Calculated properties

rhombohedral intermetallic Au6Al in R-3, at 5 GPa by PBEsol => reflectance at 589 nm 76.14 %, extinction coefficient at 589 nm 3.454, refractive index at 193 nm 1.542, extinction coefficient at 193 nm 1.625
monoclinic tantalum arsenide (TaAs2) in C2/m by sX-LDA => calculated band gap 0.00 eV
tetragonal yttrium titanium germanide (YTiGe) in P4/nmm by r²SCAN => bulk modulus 93 GPa
wurtzite ZnS, started as wurtzite by PBEsol+D3(BJ) => energy relative to the P63mc structure 2.13 meV/atom
Mn2Co4AlSn in R-3m by PBEsol => volume 12.0 Å³/atom
MoW3Rh8 in Cm, Imm2 order by r²SCAN => lattice constant a 5.505 Å, lattice constant b 8.747 Å, lattice constant c 7.230 Å, density 14.29 g/cm³, mean distance to the nearest neighbour 2.693 Å
C20H20S2 in P-1, at 0.5 GPa by HSE06+D3 (remark: doubtful) => hole mass (harmonic mean over directions) 3.097 m_e
B2Al4P3Sb3 in P-4m2 by PET-MAD-S 1.6+D3(BJ) (machine-learned potential) => lowest optical phonon at the zone centre (negative if imaginary) 55.53 cm⁻¹